Crystal & System & Functional & Lattice constant a [Å] & Lattice constant b [Å] & Height between the outermost atoms [Å] & Mean distance from the doped site to its 6 nearest neighbours [Å] & Change in area per atom [%] \\
\hline
AlGeTe$_{3}$ & Bi$_{\mathrm{Ge}}$ center in a sheet, 1 in every 4 substituted & DFT-r2SCAN & 4.114 & 7.020 & 8.256 & 3.096 & 2.993 \\